With ensemble Monte Carlo (on r2SCAN's valleys corrected by HSE06), we obtain for Ag2 Ga2 Se3 Te1 in C2, no. 5 a fall of the electrons' velocity between the field of its maximum and twice that field of 34 %, a maximum drift velocity of electrons of 1.79 10⁷ cm/s, a field at which electrons reach 90% of their maximum velocity of 11 kV/cm, an electron mobility along the field by Monte Carlo of 1700 cm²/(V s), a field at the electrons' peak velocity of 15 kV/cm and a mean energy of electrons at 100 kV/cm of 0.923 eV.